hybrid DFT (HSE06) gives the chlorine-on-oxygen substitutional defect in amorphous indium-gallium-zinc oxide (In:Ga:Zn molar ratio of 2:2:1) (site: O, original coordination: 4 In (2.21, 2.23, 2.29, 2.44 Å)) (remark: a learned potential made the glass; not checked against measurements; one site in one model) a transition level below conduction band (+1/-1) of -0.64 eV.
CCSD(T)//PBE0-D3(BJ) gives the gas-phase reaction ZrF4(PH3) → ZrF4 + PH3 (remark: not checked against measurements) a bond dissociation enthalpy at 298 K of 37.9 kJ/mol.
rev-vdW-DF2 predicts that dissociation of adsorbed HCHO into adsorbed CH2 and an adsorbed O atom on Al-terminated γ-TiAl(110) (remark: a structure isn't fully relaxed) has a C-O distance in the transition state (breaking bond) of 2.17 Å, a magnitude of the transition state's imaginary frequency (rigid slab) of 318 cm-1, a net Bader charge on the adsorbate in the transition state of -2.01 e and a zero-point correction to the forward barrier of -0.12 eV.
r2SCAN with a full core hole predicts that an O atom (neighbours Ga at 1.83 Å (which has 4 O), Ga at 1.84 Å (4 O), Zn at 2.03 Å (4 O)) in reduced-density amorphous InGaZnO4 (ρ = 4.75 g cm⁻³) (defect-free, melt-quenched sample 2, broadened by 1 eV, energy scale aligned to the experimental peak of ZnO) (remark: not checked against measurements; a learned potential made the glass) has a peak cross-section of the O K-edge absorption (the only peak) of 1.33 Mb.
r2SCAN-D4//PBE0-D3(BJ) predicts that the gas-phase reaction PtCpMe3 → PtCpMe2 + Me (remark: not checked against measurements) has a bond dissociation enthalpy at 298 K of 201.8 kJ/mol.
rev-vdW-DF2//r2SCAN+rVV10 predicts that the reaction SiH2Cl* → SiHCl* + H* (decomposition of an adsorbed fragment; the group's H moves to a surface Si atom that is two bonds from its site, and its Si atom bonds to a surface Si atom that is bonded to its site) at two neighbouring rebonded atoms at a step's foot (Si-SiH2Cl and Si-Cl) on otherwise clean, 2×1-reconstructed (001) face of silicon with rebonded steps of type SB (surface cell area 4.73 nm²) (remark: r2SCAN+rVV10 missed its lab check on barriers; a bare dimer is flat rather than buckled in some state; its electronic state is in doubt; the steps were kept buckled, though a level form with spins is lower in some methods) has an activation barrier of 0.66 eV, a reverse barrier of 1.22 eV and an overall barrier (largest rise from any state to a later one) of 0.66 eV.
DFT (PBEsol) predicts that wurtzite GaN ((0001) film at +3% biaxial strain, uniform polarization reversal through the layered hexagonal structure) (remark: the same calculation in r2SCAN+rVV10 missed its lab check; real films switch at far lower fields) has an intrinsic coercive field from the path's steepest slope (forward) of 33.3 MV/cm and an intrinsic coercive field from the path's steepest slope (backward) of 33.3 MV/cm.
HSE06 ΔSCF on r2SCAN geometries gives the O atom (of those within 4 Å) whose 1s level changes most at an O vacancy (charge 0) in amorphous In-Zn oxide (In:Zn = 1:1) (remark: not checked against measurements; a learned potential made the glass; some sites may ionize in a larger cell; some sites aren't minima in HSE06; some sites include a lasting rearrangement of the glass) a core-level O 1s binding-energy shift (relative to its element's mean in the defect-free film, mean over 15 sites) of -0.03 eV, a core-level O 1s binding-energy shift (relative to its element's mean in the defect-free film, lowest of 15 sites) of -0.54 eV, a core-level O 1s binding-energy shift (relative to its element's mean in the defect-free film, highest of 15 sites) of 0.70 eV, a scatter (1σ) of the core-level O 1s binding-energy shift (over 15 sites) of 0.34 eV, a core-level O 1s binding-energy shift (relative to its element's mean in the defect-free film, mean over the 5 sites where it's bonded to 2 In and 2 Zn) of -0.01 eV and a core-level O 1s binding-energy shift (relative to its element's mean in the defect-free film, mean over the 5 sites where it's bonded to 1 In and 3 Zn) of 0.16 eV.
r2SCAN on r2SCAN+rVV10 geometries predicts that an N atom (in C6H6N; bonded to H and C, and to Si of the surface) of the adsorbed product of the step OH* + aniline → NHPh* + H2O on α-cristobalite SiO2(101) surface with 4.9 single silanol groups per nm² (surface coverage 0.61 nm⁻²) (remark: the product may have lower forms) has a Bader charge of N (ground state) of -1.64 e, a Bader charge of N (with the core hole, counting its charge) of -1.41 e and an adsorbate's gain of Bader electrons with the core hole (which overstates the charge transfer) of 0.17.
PBE0-D3(BJ)//ωB97X-D3(BJ) predicts that the gas-phase reaction e + XeF → Xe⁺ + F + 2e (remark: not checked against measurements) has a thermochemical threshold energy at 0 K of 12.38 eV.
RPBE on rescaled r2SCAN geometries predicts that a free-standing 1.02 nm thick (100) film of Al3Sc (space group Pm-3m) (5 atomic layers, both faces Al-terminated, with 6 Cl atoms/nm² adsorbed in an ordered layer on the top face) has a density of states at the Fermi level (per atom of the conductor) of 0.333 states/(eV atom).
ωB97M-V//r2SCAN+rVV10 gives Ru(EtCp)2 adsorbed on bare AlN(10-10) (molecularly adsorbed at 0.59 per nm²) (remark: not checked against measurements; partly dissociated, with a bond stretched by over 18%) an adsorption energy (negative if bound) of -1.54 eV.
DFT (LDA) gives Pca2₁ Hf0.5Zr0.5O2 with Sc on 3.12% and P on 3.12% of the cation sites (stress-free, Hf15Zr15ScPO64 SQS supercell, one configuration) a mean static permittivity (at fixed strain) of 22.9, a static permittivity along the long axis a (at fixed strain) of 20.1, a static permittivity along b (at fixed strain) of 24.4 and a static permittivity along the polar axis c (at fixed strain) of 24.3.
ωB97M-V/C-PCM//B3LYP-D4 predicts that Si-O bond breaking by HF(aq) in a cluster model of HSQ (SiH2(OH)-OSiH3) (3 additional explicit H₂O, etchant at 1 mol L⁻¹, associative reaction path) (remark: this method missed its lab check; in ωB97M-V/SMD it lies below a neighboring minimum, so is no barrier from that side) has a Gibbs energy of the second transition state relative to the separated reactants (H transfer, 25 °C) of 38.2 kJ/mol and a Gibbs energy of the third transition state relative to the separated reactants (Si-O breaks, 25 °C) of 29.2 kJ/mol.
r2SCAN+rVV10 gives Ge/Ti co-doped tetragonal Hf0.5Zr0.5O2 (P42/nmc) with 3.12% Ge and 3.12% Ti on the cation sites (stress-free, Hf15Zr15GeTiO64 SQS supercell, one configuration) (remark: not checked against measurements) a shortest edge of the pseudocubic cell of 5.054 Å, a middle edge of the pseudocubic cell of 5.057 Å and a longest edge of the pseudocubic cell of 5.200 Å.
optB88-vdW//rev-vdW-DF2 predicts that the surface reaction cyclo[C(CHCH3)CHCHCHCH](ads) → cyclo[C(CHCH2)CHCHCHCH](ads) + H(ads) on Mo(110) (remark: not checked against measurements) has a reaction energy (each species adsorbed separately) of -0.74 eV.
optB86b-vdW on r2SCAN geometries predicts that Al vacancy hopping in hexagonal vanadium aluminum carbide (space group #194) (diffusion of a constituent element) (remark: the same calculation in r2SCAN missed its lab check; diffusion in real samples may be far faster) has an activation energy of diffusion with equilibrium vacancies (against bulk Al) of 3.60 eV.
r2SCAN+rVV10 predicts that a freestanding HfO2 membrane with (100) faces and 8 cation layers, derived from the tetragonal P42/nmc polymorph (planes indexed using lattice constants 3.6, 3.6, 5.2 Å, after adsorption of 5 H2O on each face of the 37 Å² cell) (remark: not checked against measurements; it may have no barrier to the lower form; some molecules are loosely bound and turn easily; sensitive to the arrangement of H; only metastable) has a magnitude of the difference between its faces' vacuum levels of 0.00 eV.
DD-PBE0 on r2SCAN geometries predicts that an extra La atom in organosilicate glass (SiCOH) with one methyl group to each Si (charge 0, mean over cells' lowest sites) (remark: not checked against measurements; the glass is a bond-switching model) has a solution energy (against a free La atom) of -2.27 eV.
DFT (r2SCAN) predicts that an O atom (bonded to 2 In and 2 Ga; 3.89 Å from the defect) at interstitial H (charge +1; as a hydroxyl; nearest metals In at 2.6 Å, Ga at 2.6 Å, In at 2.7 Å, Ga at 2.8 Å and In at 2.8 Å) in amorphous In-Ga-Zn-O (In:Ga:Zn = 2:1:1) (remark: such values missed their lab check; a learned potential made the glass) has a quadrupole coupling C_Q of ¹⁷O of 2.04 MHz and a field-gradient asymmetry η of 0.56.
transition-state theory on optB88-vdW//r2SCAN+rVV10 predicts that the reaction O-H* + WCl5 → O-WCl4* + HCl at a full inhibitor layer of acetylacetone (enol) (bound by Hacac + OH* → C5H7O2* + H2O; 3.6 per nm²) on a-Al2O3 (7.2 OH/nm²) (surface cell area 1.11 nm², p = 10 Pa) (remark: not checked against measurements; a surface atom is drawn up, over an unknown barrier; an unconfirmed saddle; one patch of a glass that a learned potential made; the slab has a lower form; with estimated vibrations) has a Arrhenius activation energy of the reaction from the adsorbed state (400 °C) of 1.51 eV, a log10 of the rate constant of the reaction from the adsorbed state in s⁻¹ (400 °C) of 0.9, a log10 of the reverse rate constant in s⁻¹ (400 °C) of 4.3 and a log10 of the reaction probability per collision (400 °C) of -10.1.
DFT (r2SCAN) predicts that H_i in zincblende silicon carbide (minimum-energy configuration at every charge state) (remark: not checked against measurements) has an isotropic principal value of the elastic dipole (positive if it expands the crystal) (charge -1, Fermi level at the valence band top) of 3.4 eV.
r2SCAN+rVV10 gives an Sc atom adsorbed on free-standing defective graphene with a tetravacancy, one C and its first-neighbour shell being absent (remark: not checked against measurements; leaving the opening costs more) a barrier to pass through the sheet from its deepest site of 1.15 eV.
B2GP-PLYP-D3(BJ)//ωB97X-D3(BJ) gives the dipolar dissociation (DD) channel e⁻ + SnHCl3 → Cl⁻ + [SnHCl2]⁺ + e⁻ (gas phase) (remark: not checked against measurements) a thermochemical threshold energy at 0 K of 8.39 eV.